Calculated properties

InGaZnO4 (amorphous, quench rate = 3 K/ps), In atom (neighbours O at 2.05, 2.09, 2.14, 2.15 and 2.28 Å; nearest metal Zn at 2.83 Å; 4.32 Å from the defect) at an O vacancy (charge +1; the missing O was bonded to 1 In, 1 Ga and 1 Zn; nearest metals In at 2.0 Å, Zn at 2.0 Å, Ga at 2.6 Å, Ga at 3.2 Å and In at 3.8 Å) by HSE06 on r²SCAN geometries (remark: a learned potential made the glass; it may ionize in a larger cell; this form is never the stable one in HSE06) → N_s↑ − N_s↓ in the atom's PAW sphere 0.004 electrons, atomic p spin population (PAW sphere) 0.001 electrons, on-site d spin population (PAW sphere) 0.000 electrons